Computed values

r2SCAN+rVV10 predicts that a bilayer with Mo0.75W0.25Se2 on top of MoSeTe has a binding energy of 17.51 meV/Å², a spacing of 3.74 Å and an interface dipole of 0.093 eV.